Relaxed structures from a DFT study of an adlayer of NO on Si/Ti-terminated Ti5Si3(0001)

They can include metastable forms and reference structures, such as a clean host or a free molecule. Learned potentials proposed many of the starting structures, and made any amorphous part.

A slab (N3O3Si36Ti54, net moment 1.2 μB), relaxed in rev-vdW-DF2 with the first 48 atoms held:
96
Lattice="12.894 0 0 -6.447 11.1665 0 0 0 22.5" pbc="T T F"
Si 6.447 0.807 6
Si 2.525 1.458 6
Si 10.369 1.458 6
Ti 0 1.858 6
Ti 4.838 2.793 6
Ti 8.056 2.793 6
Si 0 4.529 6
Si 3.922 5.18 6
Si 8.972 5.18 6
Ti 6.447 5.58 6
Ti -1.609 6.515 6
Ti 1.609 6.515 6
Si 6.447 8.251 6
Si -2.525 8.902 6
Si 2.525 8.902 6
Ti 0 9.303 6
Ti -4.838 10.237 6
Ti 4.838 10.237 6
Ti 4.298 0 7.276
Ti 8.596 0 7.276
Ti -2.149 3.722 7.276
Ti 2.149 3.722 7.276
Ti -4.298 7.444 7.276
Ti 4.298 7.444 7.276
Ti 1.609 0.929 8.552
Ti 11.285 0.929 8.552
Ti 6.447 1.864 8.552
Si 3.922 2.264 8.552
Si 8.972 2.264 8.552
Si 0 2.915 8.552
Ti 4.838 4.651 8.552
Ti 8.056 4.651 8.552
Ti 0 5.586 8.552
Si -2.525 5.987 8.552
Si 2.525 5.987 8.552
Si 6.447 6.637 8.552
Ti -1.609 8.373 8.552
Ti 1.609 8.373 8.552
Ti 6.447 9.308 8.552
Si -3.922 9.709 8.552
Si 3.922 9.709 8.552
Si 0 10.36 8.552
Ti 4.298 0 9.829
Ti 8.596 0 9.829
Ti -2.149 3.722 9.829
Ti 2.149 3.722 9.829
Ti -4.298 7.444 9.829
Ti 4.298 7.444 9.829
Ti -0.002 1.839 11.03
Ti 4.85 2.807 11.049
Ti 6.448 5.533 11.046
Ti -1.594 6.523 11.038
Ti 1.6 6.519 11.042
Ti -4.856 10.244 11.042
Si 2.548 1.477 11.099
Si 10.339 1.482 11.132
Ti 8.036 2.813 11.058
Si 0 4.49 11.118
Si 3.891 5.193 11.147
Si 6.447 8.201 11.146
Si -2.559 8.918 11.143
Ti -0.002 9.25 11.07
Ti 4.892 10.268 11.079
Si 6.442 0.757 11.18
Si 9.007 5.202 11.164
Si 2.571 8.928 11.166
Ti 4.248 0.011 12.493
Ti 8.61 0.029 12.499
Ti 2.144 3.709 12.502
Ti 10.749 3.712 12.517
Ti 4.296 7.425 12.514
Ti -4.3 7.464 12.529
Si 3.779 9.623 13.45
Si -0.017 10.522 13.42
Ti 1.49 0.867 13.499
Si 3.86 2.24 13.546
Si 0.001 2.996 13.534
Ti -0.007 5.712 13.508
Si -2.608 5.939 13.503
Si 2.586 5.93 13.525
Si 6.45 6.717 13.525
Ti 1.448 8.325 13.546
Ti 11.369 0.826 13.559
Si 9.042 2.242 13.56
Ti 4.946 4.599 13.57
Ti 7.947 4.604 13.574
Ti -1.481 8.345 13.563
Ti 6.393 9.432 13.555
Si -3.849 9.665 13.552
Ti 6.445 2.007 13.724
N 0.193 0.099 14.586
N 6.449 3.85 14.632
N -0.028 7.222 14.595
O 0.001 8.489 15.083
O 5.538 10.644 15.078
O 6.444 2.696 15.46

A slab (N4O4Si36Ti54, net moment 1 μB), relaxed in rev-vdW-DF2 with the first 48 atoms held:
98
Lattice="12.894 0 0 -6.447 11.1665 0 0 0 22.5" pbc="T T F"
Si 6.447 0.807 6
Si 2.525 1.458 6
Si 10.369 1.458 6
Ti 0 1.858 6
Ti 4.838 2.793 6
Ti 8.056 2.793 6
Si 0 4.529 6
Si 3.922 5.18 6
Si 8.972 5.18 6
Ti 6.447 5.58 6
Ti -1.609 6.515 6
Ti 1.609 6.515 6
Si 6.447 8.251 6
Si -2.525 8.902 6
Si 2.525 8.902 6
Ti 0 9.303 6
Ti -4.838 10.237 6
Ti 4.838 10.237 6
Ti 4.298 0 7.276
Ti 8.596 0 7.276
Ti -2.149 3.722 7.276
Ti 2.149 3.722 7.276
Ti -4.298 7.444 7.276
Ti 4.298 7.444 7.276
Ti 1.609 0.929 8.552
Ti 11.285 0.929 8.552
Ti 6.447 1.864 8.552
Si 3.922 2.264 8.552
Si 8.972 2.264 8.552
Si 0 2.915 8.552
Ti 4.838 4.651 8.552
Ti 8.056 4.651 8.552
Ti 0 5.586 8.552
Si -2.525 5.987 8.552
Si 2.525 5.987 8.552
Si 6.447 6.637 8.552
Ti -1.609 8.373 8.552
Ti 1.609 8.373 8.552
Ti 6.447 9.308 8.552
Si -3.922 9.709 8.552
Si 3.922 9.709 8.552
Si 0 10.36 8.552
Ti 4.298 0 9.829
Ti 8.596 0 9.829
Ti -2.149 3.722 9.829
Ti 2.149 3.722 9.829
Ti -4.298 7.444 9.829
Ti 4.298 7.444 9.829
Ti 4.86 2.817 11.032
Ti 8.033 2.818 11.032
Ti 6.447 5.538 11.039
Ti -1.588 6.505 11.035
Ti 1.587 6.506 11.036
Si 2.557 1.484 11.133
Si 10.336 1.484 11.132
Ti -0.001 1.821 11.063
Si 0 4.484 11.086
Si 6.447 8.208 11.143
Si -2.532 8.9 11.098
Si 2.532 8.9 11.099
Ti 0 9.263 11.066
Ti -4.846 10.242 11.086
Ti 4.845 10.243 11.086
Si 6.447 0.758 11.179
Si 3.885 5.203 11.169
Si 9.008 5.202 11.169
Ti -2.099 3.713 12.508
Ti 2.098 3.713 12.508
Ti -4.283 7.486 12.5
Ti 4.283 7.485 12.502
Ti -2.197 11.14 12.474
Ti 2.196 11.141 12.474
Si -0.001 10.537 13.402
Si 3.878 2.253 13.478
Si 9.016 2.253 13.48
Ti -0.001 5.681 13.511
Si -2.608 5.935 13.494
Si 2.608 5.935 13.495
Si 6.447 6.715 13.506
Ti -1.46 8.311 13.546
Ti 1.464 8.314 13.55
Si 0 2.897 13.635
Ti 4.946 4.606 13.567
Ti 7.948 4.606 13.568
Ti 1.662 0.918 13.716
Ti 11.232 0.92 13.715
Ti 6.447 2.006 13.692
Ti 6.447 9.379 13.726
Si -3.801 9.642 13.67
Si 3.802 9.644 13.667
N 6.447 3.848 14.62
N 0.002 7.217 14.573
N -5.09 10.359 14.76
N 5.091 10.36 14.758
O 0 8.5 15.047
O 6.447 2.69 15.434
O 1.539 0.337 15.519
O 11.354 0.337 15.519

A slab (N4O4Si36Ti54, net moment 1 μB), relaxed in rev-vdW-DF2 with the first 48 atoms held:
98
Lattice="12.894 0 0 -6.447 11.1665 0 0 0 22.5" pbc="T T F"
Si 6.447 0.807 6
Si 2.525 1.458 6
Si 10.369 1.458 6
Ti 0 1.858 6
Ti 4.838 2.793 6
Ti 8.056 2.793 6
Si 0 4.529 6
Si 3.922 5.18 6
Si 8.972 5.18 6
Ti 6.447 5.58 6
Ti -1.609 6.515 6
Ti 1.609 6.515 6
Si 6.447 8.251 6
Si -2.525 8.902 6
Si 2.525 8.902 6
Ti 0 9.303 6
Ti -4.838 10.237 6
Ti 4.838 10.237 6
Ti 4.298 0 7.276
Ti 8.596 0 7.276
Ti -2.149 3.722 7.276
Ti 2.149 3.722 7.276
Ti -4.298 7.444 7.276
Ti 4.298 7.444 7.276
Ti 1.609 0.929 8.552
Ti 11.285 0.929 8.552
Ti 6.447 1.864 8.552
Si 3.922 2.264 8.552
Si 8.972 2.264 8.552
Si 0 2.915 8.552
Ti 4.838 4.651 8.552
Ti 8.056 4.651 8.552
Ti 0 5.586 8.552
Si -2.525 5.987 8.552
Si 2.525 5.987 8.552
Si 6.447 6.637 8.552
Ti -1.609 8.373 8.552
Ti 1.609 8.373 8.552
Ti 6.447 9.308 8.552
Si -3.922 9.709 8.552
Si 3.922 9.709 8.552
Si 0 10.36 8.552
Ti 4.298 0 9.829
Ti 8.596 0 9.829
Ti -2.149 3.722 9.829
Ti 2.149 3.722 9.829
Ti -4.298 7.444 9.829
Ti 4.298 7.444 9.829
Ti 4.889 2.82 11.044
Ti 8.034 2.808 11.02
Ti 6.452 5.561 11.037
Ti -1.588 6.507 11.022
Ti 0.002 9.289 11.028
Si 10.332 1.477 11.147
Ti -0.003 1.819 11.066
Si -0.004 4.486 11.092
Si 9.013 5.199 11.141
Ti 1.55 6.527 11.082
Si 6.449 8.213 11.141
Si -2.531 8.899 11.067
Si 2.535 8.905 11.106
Ti -4.844 10.233 11.078
Ti 4.851 10.239 11.084
Si 6.452 0.767 11.155
Si 2.569 1.48 11.153
Si 3.874 5.206 11.185
Ti -2.088 3.707 12.52
Ti 2.067 3.694 12.513
Ti -4.275 7.474 12.487
Ti 4.303 7.482 12.498
Ti -2.173 11.107 12.474
Ti 2.163 11.131 12.501
Si 3.833 2.194 13.387
Si 2.688 5.891 13.422
Si 9.025 2.229 13.455
Ti 7.944 4.584 13.51
Ti 0.051 5.669 13.547
Si -2.614 5.924 13.488
Si 6.46 6.708 13.51
Ti -1.464 8.283 13.469
Ti 1.485 8.255 13.545
Si -0.003 10.444 13.499
Ti 6.423 1.992 13.566
Ti 4.968 4.55 13.557
Ti 1.625 0.889 13.69
Ti 11.241 0.901 13.708
Si -0.011 2.887 13.67
Ti 6.443 9.369 13.728
Si -3.804 9.627 13.67
Si 3.797 9.634 13.656
N 6.639 3.794 14.593
N -0.197 7.497 14.578
N -5.091 10.346 14.763
N 5.082 10.348 14.76
O 0.922 6.874 15.043
O 5.525 3.197 15.091
O 1.545 0.332 15.508
O 11.35 0.327 15.518

A slab (N4O4Si36Ti54, net moment 1 μB), relaxed in rev-vdW-DF2 with the first 48 atoms held:
98
Lattice="12.894 0 0 -6.447 11.1665 0 0 0 22.5" pbc="T T F"
Si 6.447 0.807 6
Si 2.525 1.458 6
Si 10.369 1.458 6
Ti 0 1.858 6
Ti 4.838 2.793 6
Ti 8.056 2.793 6
Si 0 4.529 6
Si 3.922 5.18 6
Si 8.972 5.18 6
Ti 6.447 5.58 6
Ti -1.609 6.515 6
Ti 1.609 6.515 6
Si 6.447 8.251 6
Si -2.525 8.902 6
Si 2.525 8.902 6
Ti 0 9.303 6
Ti -4.838 10.237 6
Ti 4.838 10.237 6
Ti 4.298 0 7.276
Ti 8.596 0 7.276
Ti -2.149 3.722 7.276
Ti 2.149 3.722 7.276
Ti -4.298 7.444 7.276
Ti 4.298 7.444 7.276
Ti 1.609 0.929 8.552
Ti 11.285 0.929 8.552
Ti 6.447 1.864 8.552
Si 3.922 2.264 8.552
Si 8.972 2.264 8.552
Si 0 2.915 8.552
Ti 4.838 4.651 8.552
Ti 8.056 4.651 8.552
Ti 0 5.586 8.552
Si -2.525 5.987 8.552
Si 2.525 5.987 8.552
Si 6.447 6.637 8.552
Ti -1.609 8.373 8.552
Ti 1.609 8.373 8.552
Ti 6.447 9.308 8.552
Si -3.922 9.709 8.552
Si 3.922 9.709 8.552
Si 0 10.36 8.552
Ti 4.298 0 9.829
Ti 8.596 0 9.829
Ti -2.149 3.722 9.829
Ti 2.149 3.722 9.829
Ti -4.298 7.444 9.829
Ti 4.298 7.444 9.829
Ti 4.887 2.825 11.047
Ti 8.034 2.805 11.017
Ti 6.444 5.562 11.035
Ti -1.581 6.509 11.04
Ti 1.565 6.518 11.043
Ti 0.002 9.284 11.041
Si 10.333 1.475 11.139
Ti -0.004 1.826 11.071
Si -0.005 4.489 11.105
Si 9.011 5.2 11.138
Si 6.444 8.213 11.144
Si -2.532 8.898 11.094
Si 2.528 8.899 11.103
Ti -4.847 10.233 11.079
Ti 4.839 10.234 11.09
Si 6.449 0.766 11.158
Si 2.567 1.481 11.151
Si 3.875 5.206 11.173
Ti -2.105 3.704 12.507
Ti 2.081 3.706 12.507
Ti -4.289 7.473 12.487
Ti 4.286 7.471 12.503
Ti -2.177 11.119 12.475
Ti 2.161 11.137 12.491
Si 3.835 2.204 13.397
Si 9.009 2.234 13.467
Ti 7.937 4.587 13.514
Si -2.606 5.931 13.496
Si 2.603 5.932 13.489
Si 6.447 6.711 13.508
Si -0.005 10.437 13.504
Ti 6.415 1.996 13.576
Si -0.011 2.889 13.648
Ti 4.934 4.562 13.567
Ti 0.005 5.66 13.567
Ti 1.484 8.288 13.564
Ti 1.626 0.894 13.693
Ti 11.234 0.908 13.712
Ti -1.464 8.276 13.676
Ti 6.442 9.38 13.728
Si -3.806 9.627 13.674
Si 3.795 9.637 13.661
N 6.621 3.818 14.595
N 0.104 7.339 14.616
N -5.1 10.354 14.763
N 5.084 10.358 14.757
O 5.517 3.206 15.096
O -0.925 7.905 15.423
O 1.54 0.337 15.508
O 11.339 0.332 15.52

A slab (N4O4Si36Ti54, net moment 1 μB), relaxed in rev-vdW-DF2 with the first 48 atoms held:
98
Lattice="12.894 0 0 -6.447 11.1665 0 0 0 22.5" pbc="T T F"
Si 6.447 0.807 6
Si 2.525 1.458 6
Si 10.369 1.458 6
Ti 0 1.858 6
Ti 4.838 2.793 6
Ti 8.056 2.793 6
Si 0 4.529 6
Si 3.922 5.18 6
Si 8.972 5.18 6
Ti 6.447 5.58 6
Ti -1.609 6.515 6
Ti 1.609 6.515 6
Si 6.447 8.251 6
Si -2.525 8.902 6
Si 2.525 8.902 6
Ti 0 9.303 6
Ti -4.838 10.237 6
Ti 4.838 10.237 6
Ti 4.298 0 7.276
Ti 8.596 0 7.276
Ti -2.149 3.722 7.276
Ti 2.149 3.722 7.276
Ti -4.298 7.444 7.276
Ti 4.298 7.444 7.276
Ti 1.609 0.929 8.552
Ti 11.285 0.929 8.552
Ti 6.447 1.864 8.552
Si 3.922 2.264 8.552
Si 8.972 2.264 8.552
Si 0 2.915 8.552
Ti 4.838 4.651 8.552
Ti 8.056 4.651 8.552
Ti 0 5.586 8.552
Si -2.525 5.987 8.552
Si 2.525 5.987 8.552
Si 6.447 6.637 8.552
Ti -1.609 8.373 8.552
Ti 1.609 8.373 8.552
Ti 6.447 9.308 8.552
Si -3.922 9.709 8.552
Si 3.922 9.709 8.552
Si 0 10.36 8.552
Ti 4.298 0 9.829
Ti 8.596 0 9.829
Ti -2.149 3.722 9.829
Ti 2.149 3.722 9.829
Ti -4.298 7.444 9.829
Ti 4.298 7.444 9.829
Ti 4.85 2.806 11.021
Ti 8.011 2.83 11.048
Ti 6.451 5.551 11.036
Ti -1.581 6.516 11.034
Ti 1.591 6.511 11.031
Si 2.552 1.479 11.134
Ti 0.002 1.831 11.065
Si 0.006 4.495 11.066
Si 3.885 5.2 11.134
Si -2.537 8.907 11.102
Si 2.537 8.901 11.096
Ti 0 9.256 11.069
Ti -4.853 10.241 11.087
Ti 4.853 10.236 11.081
Si 6.444 0.759 11.169
Si 10.33 1.487 11.155
Si 9.017 5.208 11.178
Si 6.449 8.206 11.155
Ti -2.054 3.72 12.504
Ti 2.088 3.714 12.504
Ti -4.275 7.478 12.511
Ti 4.28 7.467 12.497
Ti 2.193 11.129 12.483
Ti -2.188 11.154 12.488
Si 9.083 2.223 13.386
Si -0.002 10.549 13.41
Ti 6.471 2.036 13.543
Si 3.875 2.255 13.473
Ti 4.958 4.597 13.505
Ti 0.011 5.69 13.49
Si -2.613 5.928 13.49
Si 2.608 5.929 13.505
Si 6.451 6.731 13.496
Ti -1.465 8.326 13.543
Ti 1.465 8.311 13.533
Ti 7.963 4.576 13.575
Ti 1.656 0.908 13.711
Ti 11.274 0.889 13.694
Si 0.013 2.888 13.668
Ti 6.453 9.378 13.733
Si -3.799 9.644 13.654
Si 3.81 9.629 13.657
N 6.293 3.857 14.589
N -0.022 7.22 14.561
N 5.089 10.342 14.768
N -5.082 10.353 14.764
O 0.015 8.504 15.033
O 7.369 3.187 15.083
O 1.559 0.33 15.521
O 11.335 0.324 15.512

A slab (N5O5Si36Ti54, net moment 1.1 μB), relaxed in rev-vdW-DF2 with the first 48 atoms held:
100
Lattice="12.894 0 0 -6.447 11.1665 0 0 0 22.5" pbc="T T F"
Si 6.447 0.807 6
Si 2.525 1.458 6
Si 10.369 1.458 6
Ti 0 1.858 6
Ti 4.838 2.793 6
Ti 8.056 2.793 6
Si 0 4.529 6
Si 3.922 5.18 6
Si 8.972 5.18 6
Ti 6.447 5.58 6
Ti -1.609 6.515 6
Ti 1.609 6.515 6
Si 6.447 8.251 6
Si -2.525 8.902 6
Si 2.525 8.902 6
Ti 0 9.303 6
Ti -4.838 10.237 6
Ti 4.838 10.237 6
Ti 4.298 0 7.276
Ti 8.596 0 7.276
Ti -2.149 3.722 7.276
Ti 2.149 3.722 7.276
Ti -4.298 7.444 7.276
Ti 4.298 7.444 7.276
Ti 1.609 0.929 8.552
Ti 11.285 0.929 8.552
Ti 6.447 1.864 8.552
Si 3.922 2.264 8.552
Si 8.972 2.264 8.552
Si 0 2.915 8.552
Ti 4.838 4.651 8.552
Ti 8.056 4.651 8.552
Ti 0 5.586 8.552
Si -2.525 5.987 8.552
Si 2.525 5.987 8.552
Si 6.447 6.637 8.552
Ti -1.609 8.373 8.552
Ti 1.609 8.373 8.552
Ti 6.447 9.308 8.552
Si -3.922 9.709 8.552
Si 3.922 9.709 8.552
Si 0 10.36 8.552
Ti 4.298 0 9.829
Ti 8.596 0 9.829
Ti -2.149 3.722 9.829
Ti 2.149 3.722 9.829
Ti -4.298 7.444 9.829
Ti 4.298 7.444 9.829
Ti 4.86 2.816 11.025
Ti 8.031 2.823 11.033
Ti 6.447 5.536 11.04
Ti -1.574 6.503 11.02
Ti 1.585 6.509 11.03
Si 6.451 0.783 11.145
Si 2.542 1.475 11.137
Si 10.332 1.462 11.098
Ti -0.01 1.818 11.074
Si 0 4.478 11.07
Si -2.511 8.9 11.143
Si 2.531 8.911 11.09
Ti 0.002 9.293 11.064
Ti -4.819 10.2 11.112
Ti 4.855 10.233 11.077
Si 3.883 5.204 11.169
Si 9.024 5.219 11.209
Si 6.454 8.192 11.183
Ti 4.299 0.033 12.46
Ti 8.594 0.006 12.48
Ti 10.785 3.646 12.457
Ti 2.087 3.712 12.497
Ti 4.268 7.485 12.508
Ti -4.214 7.515 12.644
Si -2.569 5.812 13.413
Si 3.882 2.279 13.487
Si 8.986 2.256 13.509
Ti 0.016 5.673 13.49
Si 2.618 5.919 13.483
Si 6.436 6.748 13.487
Ti 1.485 8.294 13.515
Si -0.013 10.49 13.467
Ti 6.441 2.023 13.565
Si -0.047 2.962 13.649
Ti 4.946 4.619 13.573
Si 3.751 9.661 13.63
Si -3.876 9.896 13.635
Ti 11.206 0.935 13.688
Ti 1.591 1.086 13.723
Ti 7.962 4.609 13.727
Ti 6.367 9.46 13.689
Ti -1.448 8.272 13.815
N -3.466 8.287 14.286
N 6.338 3.705 14.631
N 0.104 7.147 14.623
N -5.215 10.498 14.696
N 5.009 10.373 14.758
O 0.27 8.37 15.168
O -2.569 8.192 15.339
O 1.405 0.444 15.504
O 11.261 0.357 15.498
O 7.346 4.276 15.451

A slab (N5O5Si36Ti54, net moment 1.2 μB), relaxed in rev-vdW-DF2 with the first 48 atoms held:
100
Lattice="12.894 0 0 -6.447 11.1665 0 0 0 22.5" pbc="T T F"
Si 6.447 0.807 6
Si 2.525 1.458 6
Si 10.369 1.458 6
Ti 0 1.858 6
Ti 4.838 2.793 6
Ti 8.056 2.793 6
Si 0 4.529 6
Si 3.922 5.18 6
Si 8.972 5.18 6
Ti 6.447 5.58 6
Ti -1.609 6.515 6
Ti 1.609 6.515 6
Si 6.447 8.251 6
Si -2.525 8.902 6
Si 2.525 8.902 6
Ti 0 9.303 6
Ti -4.838 10.237 6
Ti 4.838 10.237 6
Ti 4.298 0 7.276
Ti 8.596 0 7.276
Ti -2.149 3.722 7.276
Ti 2.149 3.722 7.276
Ti -4.298 7.444 7.276
Ti 4.298 7.444 7.276
Ti 1.609 0.929 8.552
Ti 11.285 0.929 8.552
Ti 6.447 1.864 8.552
Si 3.922 2.264 8.552
Si 8.972 2.264 8.552
Si 0 2.915 8.552
Ti 4.838 4.651 8.552
Ti 8.056 4.651 8.552
Ti 0 5.586 8.552
Si -2.525 5.987 8.552
Si 2.525 5.987 8.552
Si 6.447 6.637 8.552
Ti -1.609 8.373 8.552
Ti 1.609 8.373 8.552
Ti 6.447 9.308 8.552
Si -3.922 9.709 8.552
Si 3.922 9.709 8.552
Si 0 10.36 8.552
Ti 4.298 0 9.829
Ti 8.596 0 9.829
Ti -2.149 3.722 9.829
Ti 2.149 3.722 9.829
Ti -4.298 7.444 9.829
Ti 4.298 7.444 9.829
Ti 4.852 2.813 11.039
Ti 8.031 2.816 11.021
Ti 6.452 5.545 11.032
Ti -1.567 6.507 11.027
Ti 1.596 6.519 11.041
Si 2.531 1.484 11.114
Ti -0.023 1.823 11.066
Si 0.016 4.495 11.063
Si 9.019 5.21 11.127
Si 6.444 8.203 11.149
Si -2.519 8.883 11.111
Si 2.552 8.919 11.118
Ti 0.021 9.289 11.079
Ti -4.839 10.224 11.093
Ti 4.864 10.245 11.072
Si 6.421 0.781 11.194
Si 10.309 1.479 11.183
Si 3.88 5.19 11.15
Ti -2.29 11.145 12.431
Ti -2.037 3.742 12.478
Ti 2.079 3.676 12.507
Ti 4.281 7.433 12.499
Ti -4.284 7.472 12.494
Ti 8.533 0.025 12.629
Si 3.867 2.223 13.447
Si 9.104 2.334 13.419
Si -0.232 10.345 13.382
Ti 4.947 4.578 13.539
Ti 7.926 4.621 13.493
Ti 0.014 5.657 13.516
Si -2.624 5.914 13.496
Si 2.61 5.883 13.496
Si 6.451 6.733 13.508
Ti 1.46 8.186 13.457
Ti -1.524 8.218 13.632
Si 3.771 9.606 13.587
Ti 1.63 0.894 13.709
Ti 11.227 0.9 13.729
Si -0.001 2.867 13.67
Ti 6.413 9.381 13.712
Si -3.824 9.612 13.69
Ti 6.465 1.977 13.838
N 7.409 0.109 14.289
N 6.637 3.906 14.629
N -0.024 7.212 14.58
N 5.032 10.316 14.741
N -5.125 10.339 14.762
O 0.109 8.505 15.025
O 5.509 3.442 15.19
O 6.999 0.953 15.322
O 1.517 0.318 15.517
O 11.257 0.272 15.52

A slab (N5O5Si36Ti54, net moment 1.1 μB), relaxed in rev-vdW-DF2 with the first 48 atoms held:
100
Lattice="12.894 0 0 -6.447 11.1665 0 0 0 22.5" pbc="T T F"
Si 6.447 0.807 6
Si 2.525 1.458 6
Si 10.369 1.458 6
Ti 0 1.858 6
Ti 4.838 2.793 6
Ti 8.056 2.793 6
Si 0 4.529 6
Si 3.922 5.18 6
Si 8.972 5.18 6
Ti 6.447 5.58 6
Ti -1.609 6.515 6
Ti 1.609 6.515 6
Si 6.447 8.251 6
Si -2.525 8.902 6
Si 2.525 8.902 6
Ti 0 9.303 6
Ti -4.838 10.237 6
Ti 4.838 10.237 6
Ti 4.298 0 7.276
Ti 8.596 0 7.276
Ti -2.149 3.722 7.276
Ti 2.149 3.722 7.276
Ti -4.298 7.444 7.276
Ti 4.298 7.444 7.276
Ti 1.609 0.929 8.552
Ti 11.285 0.929 8.552
Ti 6.447 1.864 8.552
Si 3.922 2.264 8.552
Si 8.972 2.264 8.552
Si 0 2.915 8.552
Ti 4.838 4.651 8.552
Ti 8.056 4.651 8.552
Ti 0 5.586 8.552
Si -2.525 5.987 8.552
Si 2.525 5.987 8.552
Si 6.447 6.637 8.552
Ti -1.609 8.373 8.552
Ti 1.609 8.373 8.552
Ti 6.447 9.308 8.552
Si -3.922 9.709 8.552
Si 3.922 9.709 8.552
Si 0 10.36 8.552
Ti 4.298 0 9.829
Ti 8.596 0 9.829
Ti -2.149 3.722 9.829
Ti 2.149 3.722 9.829
Ti -4.298 7.444 9.829
Ti 4.298 7.444 9.829
Ti 4.859 2.812 11.045
Ti 8.03 2.809 11.019
Ti 6.449 5.55 11.035
Ti -1.573 6.499 11.042
Ti 1.579 6.527 11.047
Ti 0.026 9.293 11.032
Si 2.538 1.486 11.121
Ti -0.019 1.826 11.073
Si 0.015 4.496 11.087
Si 9.015 5.202 11.13
Si 6.451 8.205 11.143
Si -2.517 8.886 11.098
Si 2.545 8.91 11.132
Ti -4.836 10.226 11.088
Ti 4.857 10.239 11.072
Si 6.425 0.775 11.184
Si 10.311 1.473 11.179
Si 3.875 5.195 11.156
Ti -2.277 11.133 12.427
Ti -2.049 3.725 12.475
Ti 2.091 3.684 12.514
Ti 4.299 7.434 12.494
Ti -4.277 7.468 12.492
Ti 8.537 0.005 12.613
Si 3.875 2.21 13.445
Si 9.095 2.316 13.424
Si -0.224 10.26 13.375
Ti 4.948 4.571 13.545
Ti 7.927 4.597 13.505
Si -2.612 5.896 13.51
Si 2.604 5.907 13.484
Si 6.463 6.716 13.515
Ti 0.006 5.643 13.578
Ti 1.497 8.242 13.592
Si 3.807 9.61 13.583
Ti 1.64 0.897 13.71
Ti 11.237 0.902 13.726
Si 0.001 2.87 13.662
Ti -1.513 8.162 13.74
Ti 6.436 9.379 13.714
Si -3.811 9.609 13.701
Ti 6.48 1.927 13.86
N 7.441 0.042 14.274
N 6.629 3.856 14.625
N 0.125 7.291 14.652
N 5.059 10.329 14.737
N -5.115 10.345 14.766
O 5.489 3.403 15.183
O 7.022 0.861 15.32
O 1.517 0.325 15.517
O 11.273 0.28 15.518
O -0.834 7.967 15.464

A slab (N5O5Si36Ti54, net moment 1.1 μB), relaxed in rev-vdW-DF2 with the first 48 atoms held:
100
Lattice="12.894 0 0 -6.447 11.1665 0 0 0 22.5" pbc="T T F"
Si 6.447 0.807 6
Si 2.525 1.458 6
Si 10.369 1.458 6
Ti 0 1.858 6
Ti 4.838 2.793 6
Ti 8.056 2.793 6
Si 0 4.529 6
Si 3.922 5.18 6
Si 8.972 5.18 6
Ti 6.447 5.58 6
Ti -1.609 6.515 6
Ti 1.609 6.515 6
Si 6.447 8.251 6
Si -2.525 8.902 6
Si 2.525 8.902 6
Ti 0 9.303 6
Ti -4.838 10.237 6
Ti 4.838 10.237 6
Ti 4.298 0 7.276
Ti 8.596 0 7.276
Ti -2.149 3.722 7.276
Ti 2.149 3.722 7.276
Ti -4.298 7.444 7.276
Ti 4.298 7.444 7.276
Ti 1.609 0.929 8.552
Ti 11.285 0.929 8.552
Ti 6.447 1.864 8.552
Si 3.922 2.264 8.552
Si 8.972 2.264 8.552
Si 0 2.915 8.552
Ti 4.838 4.651 8.552
Ti 8.056 4.651 8.552
Ti 0 5.586 8.552
Si -2.525 5.987 8.552
Si 2.525 5.987 8.552
Si 6.447 6.637 8.552
Ti -1.609 8.373 8.552
Ti 1.609 8.373 8.552
Ti 6.447 9.308 8.552
Si -3.922 9.709 8.552
Si 3.922 9.709 8.552
Si 0 10.36 8.552
Ti 4.298 0 9.829
Ti 8.596 0 9.829
Ti -2.149 3.722 9.829
Ti 2.149 3.722 9.829
Ti -4.298 7.444 9.829
Ti 4.298 7.444 9.829
Ti 4.842 2.811 11.019
Ti 8.041 2.822 11.02
Ti -1.581 6.503 11.026
Ti 1.576 6.513 11.025
Si 6.45 0.779 11.105
Si 2.539 1.48 11.144
Si 10.332 1.466 11.107
Ti -0.01 1.814 11.072
Si -0.001 4.475 11.075
Ti 6.447 5.509 11.064
Si -2.513 8.905 11.146
Si 2.53 8.912 11.084
Ti 0.001 9.286 11.053
Ti -4.816 10.212 11.106
Ti 4.849 10.24 11.081
Si 3.879 5.21 11.169
Si 9.021 5.216 11.2
Si 6.453 8.195 11.193
Ti 4.31 0.046 12.456
Ti 8.588 0.001 12.473
Ti 2.095 3.724 12.511
Ti 10.776 3.658 12.468
Ti 4.255 7.504 12.506
Ti -4.205 7.511 12.647
Si -2.581 5.811 13.435
Si 6.437 6.811 13.414
Ti 6.445 2.026 13.487
Si 8.993 2.249 13.489
Si 3.87 2.28 13.487
Ti 0.012 5.682 13.481
Si 2.621 5.923 13.49
Ti 1.486 8.303 13.5
Si -0.014 10.491 13.47
Si -0.048 2.974 13.641
Ti 7.905 4.625 13.579
Ti 4.978 4.662 13.579
Si 3.746 9.673 13.643
Si -3.872 9.911 13.624
Ti 11.209 0.946 13.686
Ti 1.585 1.098 13.727
Ti 6.367 9.496 13.676
Ti -1.451 8.282 13.815
N -3.463 8.309 14.283
N 6.422 3.523 14.602
N 0.113 7.153 14.616
N -5.211 10.511 14.695
N 5.007 10.39 14.763
O 6.438 4.779 15.111
O 0.274 8.372 15.164
O -2.569 8.203 15.34
O 1.416 0.45 15.51
O 11.256 0.375 15.5
